Compound  Symmetry  System  Functional  Remark  Result
isolated neutral Cl–Rh diatomic system  -  head-on approach along the lowest potential curve found, at the stated c.m. energy  scalar-relativistic PBE0  not checked against measurements  classical turning point at 1000 eV 0.557 Å; classical turning point at 3000 eV 0.3812 Å
amorphous SiO2 after drying, with 1.4 free OH/nm² and exposed, strained Si centers  -  C atom (in C2H4; bonded to 2 H and C, and to Si of the surface) of reacted C2H4 (inserted into a surface Si-O bond), surface coverage 0.69 nm⁻²  PBEsol ΔSCF on r2SCAN+rVV10 geometries  not checked against measurements; one small patch, and a learned potential made the glass; the surface is metastable, as it has a lower form; other products may be lower  C 1s binding energy shift relative to C bonded to 2 H and C in gas-phase C2H4 -0.45 eV
gaseous In(NMe2)3  -  name: tris(dimethylamido)indium  ωB97M-V without VV10//ωB97X-D3(BJ)  not checked against measurements  mean static electronic polarisability 21.3 Å³
antipolar orthorhombic (Pbca) ZrO2 with La on 6.25% of cation sites, compensating vacancies on 1.56% and uncompensated vacancies on 1.56% of O sites  -  no applied stress, one SQS realization with cell contents Zr30La2O62  r2SCAN+rVV10  -  effective coordination of La atoms 6.1; average bond length of La 2.415 Å; effective coordination of Zr atoms 6.6; average bond length of Zr 2.148 Å; effective coordination of O atoms 3.4; average bond length of O 2.151 Å
Si–N bond-breaking reaction between HF2⁻ and a cluster mimicking silicon nitride (Si(OH)2F-NHSiH3) under aqueous conditions  -  3 extra explicit H2O, [etchant] = 1 M, associative pathway  LC-ωPBE-D3(BJ)/SMD//B3LYP-D4  this method missed its lab check; ωB97M-V's Si-N barriers are far below those from measured etch rates  Δ‡G at 25 °C (greatest increase from the reactants or any preceding local minimum) 40.9 kJ/mol; log10 of the reaction rate per bond in 1/s from the Eyring equation at 25 °C with 1 M etchant 5.6
coincidence interface of Ru(0001) with β-Si3N4(0001)  -  25:3 surface unit cells, twist angle 30°, in-plane strain in Si3N4 of 2.6% and 2.6%  r²SCAN  this method missed its lab check; an idealized interface  W_adh 2.63 J/m²
Ta  Im-3m  randomly distributed H interstitials, 12.0 defects per 100 lattice sites  GGA-PBEsol  -  Fermi-level DOS per atom 1.0 states/(eV atom)
a-HfO2 slab with 6.7 surface OH per nm²  -  reaction [C2H3O2]* + Hf(OtBu)4 → OtBu* + [C2H3O2]Hf(OtBu)3* (Hf(OtBu)4 = tetrakis(tert-butoxo)hafnium) at a full inhibitor layer of acetic acid (bound by AcOH + OH* → C2H3O2* + H2O; 6.7 per nm²), 1.19 nm² supercell, gas pressure 10 Pa  transition-state theory on optB88-vdW//r2SCAN+rVV10  not checked against measurements; crowded by its periodic images; from a constrained structure, not a true saddle; one patch of a glass that a learned potential made; other bonds change too; with estimated vibrations  Ea(from adsorbed state, 250 °C) in the Arrhenius rate law 2.15 eV; log10 of the first-order rate constant for reaction of the adsorbed species, in s⁻¹, at 250 °C -7.6; lg(rf / s⁻¹) per site, reverse reaction excluded, T = 250 °C -13.4
Cu  Fm-3m  Ru_Cu + H_i defect complex, 108-site supercell, pair separation 1.73 Å, 4 common host neighbors, H coordinated by 5 Cu  PBEsol on rescaled r2SCAN geometries  not checked against measurements  binding energy (positive for attraction) 0.294 eV
amorphous InGaZnO4 of low density (5.24 g/cm³)  -  O atom (bonded to 1 In, 1 Ga and 1 Zn; 3.80 Å from the defect) at an O vacancy holding two H (charge +2; as one H on metal and a hydroxyl; the missing O was bonded to 2 In and 2 Zn; nearest metals Zn at 1.9 Å, Zn at 2.0 Å, In at 2.3 Å, In at 2.7 Å and Ga at 3.5 Å)  HSE06 on r2SCAN geometries  such values missed their lab check; a learned potential made the glass  C_Q (e²qQ/h) of ¹⁷O 5.85 MHz
C2H2 adsorbed at the hydroxylated (001) surface of anatase TiO2, with a terminal OH density of 4.7 nm⁻²  -  adsorbed without dissociation, 0.78/nm²  r2SCAN+rVV10  the real surface's reconstruction is left out  vacuum level shift upon adsorption -0.13 eV
transformation of surface-bound Ta(CH3O)2(NH3) into surface-bound Ta(CH3OH)(CH3O)(NH2) on the nitrogen-terminated (10-11) face of epsilon-TaN  -  -  RPBE//rev-vdW-DF2  this method puts whole depositions too far uphill  energy of reaction with all species adsorbed separately 0.40 eV
β-Si3N4(0001) with 6.0 NH2 and 6.0 NH per nm²  -  band of the antisymmetric N-H stretch of weakly hydrogen-bonded NH2 bonded to Si (2 modes per cell) at the reacting site before the step N-H* + SiMe3Cl → N-SiMe3* + HCl, 1.5 nm² cell  rev-vdW-DF2  such values missed their lab check in r2SCAN+rVV10  ω_harm (intensity-weighted mean) 3491 1/cm
electron-impact fragmentation of NiCl(NH2) gas into the cation Ni(NH2)⁺ and the atomic anion Cl⁻  -  -  PBE0-D3(BJ)//ωB97X-D3(BJ)  not checked against measurements  0 K thermochemical threshold energy 8.26 eV
anatase-phase TiO2 with 1 Zn substituted for Ti and 2 H inserted interstitially in a cell of 8 formula units  -  minimum-energy configuration among those examined, no residual stress, sp. gr. P1, anatase parent-cell axes (a ≤ b), monodomain at constant strain and 0 K  LDA  the same calculation in r2SCAN+rVV10 missed its lab check  large-signal permittivity along a over ±1 MV/cm 47.3; P(1 MV/cm) − P(0) along a in the stiffer sense 4.08 μC/cm²; energy storage density at 1 MV/cm along the a axis, in the stiffer sense 2.02 J/cm³; polarization change ΔP along a under 1 MV/cm applied in the dielectrically softer sense 4.11 μC/cm²; energy storage density (ESD) at 1 MV/cm in the softer of the ±a directions 2.03 J/cm³
MoP  P-6m2  free-standing 2.39 nm thick (0001) film, 15 atomic layers, both faces Mo-terminated  PBEsol on rescaled r2SCAN geometries  not checked against measurements  per-atom excess energy E_exc vs. bulk (0 K, extra atoms vs. Mo metal) 0.260 eV per atom; surface energy per nominal area at 0 K (excess atoms referenced to Mo metal) 3.49 J/m²
reaction Ru(CH3)Cp(CO)2* → Ru(cyclo[CCHCHCHCH])(CH3)(CO)2* + H* on Ru(0001)  -  -  harmonic transition-state theory on r2SCAN+rVV10//rev-vdW-DF2  the same calculation in rev-vdW-DF2 missed its lab check on barriers; it probably has a faster way to split  200 °C forward rate constant, log10(k/s⁻¹) 12.0; 300 °C forward rate constant, log10(k/s⁻¹) 12.1; 400 °C forward rate constant, log10(k/s⁻¹) 12.2; log10 of the site-normalized backward rate constant in s⁻¹ at unit coverages, 300 °C -3.7; log10 of the reaction probability per incident gas molecule at 300 °C 0.0
gas-phase reaction VO(NEtMe)3 → VO(NEtMe)2 + NEtMe  -  -  a collision-limit estimate on CCSD(T)//PBE0-D3(BJ)  not checked against measurements  log10 of the upper limit to the high-pressure-limit rate constant (s⁻¹) at 200 °C -12.4; log10 of the upper limit to the high-pressure-limit rate constant (s⁻¹) at 300 °C -6.5; log10 of the upper limit to the high-pressure-limit rate constant (s⁻¹) at 400 °C -2.4
non-crystalline Ga-Zn oxide of metal composition Ga:Zn = 1:1  -  Zn atom (bonded to 4 O; 2.67 Å from the defect) at interstitial H (charge -1; as a hydroxyl; nearest metals Ga at 2.4 Å, Zn at 2.4 Å, Zn at 2.7 Å, Zn at 3.1 Å and Zn at 3.2 Å)  HSE06 on r2SCAN geometries  such values missed their lab check; a learned potential made the glass; metals trap two of the electrons, and in HSE06 such forms are almost never as stable as charge +1; includes a lasting rearrangement of the glass  zinc-67 quadrupolar coupling C_Q -24.4 MHz
the gas-phase reaction Fe(dmae)3 → Fe(dmae)2 + dmae  -  dmae: 2-dimethylaminoethoxo  a collision-limit estimate on PBE0-D3(BJ)  not checked against measurements; a ground state's spin is unsure  log10 of the upper limit to the high-pressure-limit rate constant (s⁻¹) at 200 °C -6.0; log10 of the upper limit to the high-pressure-limit rate constant (s⁻¹) at 300 °C -1.2; log10 of the upper limit to the high-pressure-limit rate constant (s⁻¹) at 400 °C 2.1
reaction Al(CH3CH(CH2)CH3)2(Me-amd)* → Al(CH3CH(CH2)CH3)(Me-amd)* + CH3CH(CH2)CH3* on Al-terminated θ-CuAl2(001)  -  Me-amd: N,N'-dimethylacetamidinate  r2SCAN+rVV10//rev-vdW-DF2  this method puts whole depositions too far uphill  energy of reaction with all species adsorbed separately -0.23 eV
isolated neutral Cr–W diatomic system  -  lowest state found, E(AB) − E(A) − E(B)  scalar-relativistic ωB97M-V  not checked against measurements; lacks spin-orbit coupling, which matters here  interatomic potential energy U(r) at r = 1 Å 120.7 eV; interatomic potential energy U(r) at r = 1.1 Å 69.37 eV; interatomic potential energy U(r) at r = 1.2 Å 38.91 eV; interatomic potential energy U(r) at r = 1.3 Å 20.86 eV; interatomic potential energy U(r) at r = 1.4 Å 10.47 eV; interatomic potential energy U(r) at r = 1.5 Å 4.808 eV
CuAu-I ordered In0.5Ga0.5As  -  vacant In site, ordered alloy, ground-state structure in each charge state  DD-r2SCAN  not checked against measurements  P_min (q = 0), lowest principal value of the elastic dipole tensor Pij (P > 0 for expansion) -10.3 eV; second-largest principal component of the elastic dipole tensor for charge state 0 (positive if the defect expands the lattice) -9.8 eV; highest principal component of the elastic dipole tensor, P_max (charge state 0, positive for expansion of the host) -3.7 eV
RuO4 adsorbed on bare rutile SnO2(110)  -  coverage 0.78 per nm², intact  HSE06-D3//r2SCAN+rVV10  not checked against measurements; depends on the slab's thickness  E_ads (negative for stable adsorption) -1.14 eV